DFT results

Task: estimate the r2SCAN+U result for orthorhombic SmVO3(121).
Answer: adsorption energy of H on an anion -0.15 eV

Task: estimate the r2SCAN+U result for the (121) surface of neodymium orthoferrite (NdFeO3).
Answer: adsorption energy of H on an anion -1.07 eV

Q: What does r²SCAN give for Ba2CoO4(001) (P2_1/c, no. 14)?
A: The adsorption energy of H on an anion is -1.13 eV.

Q: What does r²SCAN give for the (100) surface of BiInO3 (Pna21)?
A: The adsorption energy of H on an anion is -0.32 eV.

Task: estimate the r2SCAN+U result for MnFe3O5(130) (Cmcm, no. 63).
Answer: adsorption energy of H on an anion -0.71 eV

Task: estimate the r²SCAN result for CuTaO3(001) (C2/m, no. 12) (on: anion).
Answer: adsorption energy of H on an anion 1.13 eV

Task: estimate the r2SCAN+U result for Fe2GeO4(100) (Pnma, no. 62) (on: anion).
Answer: adsorption energy of H on an anion 1.14 eV

Q: What does r2SCAN+U give for Li2CuW2O8(101) (P-1, no. 2)?
A: The adsorption energy of H on an anion is -0.49 eV.

Q: What does r2SCAN+U give for FeVMoO7(010) (P-1, no. 2)?
A: The adsorption energy of H on an anion is -0.56 eV.

Task: estimate the r2SCAN+U result for CrSnAsO6(11-22) (P312, no. 149) (on: anion).
Answer: adsorption energy of H on an anion -1.81 eV

Task: estimate the r²SCAN result for CeHf7O16(11-3) (P-1, no. 2).
Answer: adsorption energy of H on an anion -1.04 eV

Q: What does r²SCAN give for Sr4Cu2O7(100) (P2_1/c, no. 14)?
A: The adsorption energy of H on an anion is -1.34 eV.

Task: estimate the r²SCAN result for CaV2O6(20-1) (C2/m, no. 12).
Answer: adsorption energy of H on an anion -0.43 eV

Task: estimate the r2SCAN+U result for the (100) surface of DyVO3 (Pnma) (on: anion).
Answer: adsorption energy of H on an anion 0.04 eV

Task: estimate the r2SCAN+U result for Li2Ni3MnO6(131) (C2, no. 5).
Answer: adsorption energy of H on an anion -1.46 eV

Q: What does r²SCAN give for K3VO4(101) (I-42m, no. 121)?
A: The adsorption energy of H on an anion is 0.83 eV.

Task: estimate the r2SCAN+U result for MnRh2O4(100) (Fd-3m, no. 227) (on: anion).
Answer: adsorption energy of H on an anion -0.65 eV

Q: What does r²SCAN give for inverse trirutile Cr2WO6(110) (on: anion)?
A: The adsorption energy of H on an anion is -0.43 eV.

Q: What does r²SCAN give for the (100) surface of CsUVO6 (P21/c)?
A: The adsorption energy of H on an anion is -0.10 eV.

Task: estimate the r2SCAN+U result for monoclinic V2O3(11-1).
Answer: adsorption energy of H on an anion -0.04 eV

Q: What does r2SCAN+U give for ZnCoSi2O6(010) (C2/c, no. 15)?
A: The adsorption energy of H on an anion is 0.81 eV.

Task: estimate the r²SCAN result for YAlO3 perovskite(121).
Answer: adsorption energy of H on an anion 0.90 eV

Q: What does r2SCAN+U give for AlV3O9(100) (C2/c, no. 15)?
A: The adsorption energy of H on an anion is -0.78 eV.

Q: What does r2SCAN+U give for the (100) surface of MgAl2O4 spinel (Fd-3m)?
A: The adsorption energy of H on an anion is 0.60 eV.

Q: What does r2SCAN+U give for RbFeTi3O8(20-1) (Cm, no. 8)?
A: The adsorption energy of H on an anion is -0.11 eV.

Q: What does r2SCAN+U give for triclinic NiV2O6(010) (on: anion)?
A: The adsorption energy of H on an anion is -0.41 eV.

Q: What does r2SCAN+U give for the (001) surface of Fe4Ti2O9 (P-1) (on: anion)?
A: The adsorption energy of H on an anion is -0.73 eV.

Task: estimate the r2SCAN+U result for Mg3V2O8(110) (Cmce, no. 64).
Answer: adsorption energy of H on an anion -0.16 eV

Q: What does r²SCAN give for CaLaMgTaO6(10-1) (Pc, no. 7) (on: anion)?
A: The adsorption energy of H on an anion is 0.18 eV.

Task: estimate the r²SCAN result for the (100) surface of Sr2Ir3O8 (C2/m).
Answer: adsorption energy of H on an anion -0.67 eV

Task: estimate the r2SCAN+U result for the (121) surface of ScCrO3 (Pnma).
Answer: adsorption energy of H on an anion -0.70 eV

Q: What does r2SCAN+U give for Ga2V3O8(010) (C2/c, no. 15)?
A: The adsorption energy of H on an anion is -0.69 eV.